Computed values

With ωB97M-V//r2SCAN+rVV10, we obtain for the reaction ZrBr3* + F* + SiBr4(g) → ZrBr4* + SiFBr3(g) at the added Zr atom (originally bonded to 6 F) on β-ZrF4(100) with one added ZrF4 unit (1.54 nm² cell) (remark: not checked against measurements; a state may be metastable) a ligand uptake energy (negative = exothermic) of 0.02 eV.